First-principles data

Crystal, Case, Functional, Remark, "Number of contacts from film Zr to electrode Al, normalized by interface area [per nm²]", Minimum Zr(film)–Al(electrode) interatomic distance d_min [Å], Average Zr(film)–Al(electrode) contact distance [Å], "Number of contacts from film Hf to electrode Al, normalized by interface area [per nm²]", Minimum Hf(film)–Al(electrode) interatomic distance d_min [Å], Average Hf(film)–Al(electrode) contact distance [Å]
polar o-phase (Pca21) Hf0.5Zr0.5O2(001) with RuAl(110) top and bottom contacts shorted together, "8 cation planes thick, ordered alloy, CsCl-type RuAl strained to fit the film, abrupt single-domain model, polarization counted from cubic fluorite, with 1/2 O removed and 1/2 F added for each outermost cation at its top interface, polarized toward the top interface, at the interface that the polarization points away from", r2SCAN+rVV10, not checked against measurements, 2.5, 2.96, 2.99, 5.0, 3.08, 3.24